DFT results

Task: estimate the r²SCAN+rVV10 result for tetragonal Ag2MgAsSe4 (I-4).
Answer: worst-axis resistivity scaling figure of merit ρ_0 × λ 128 ×10⁻¹⁶ Ω m²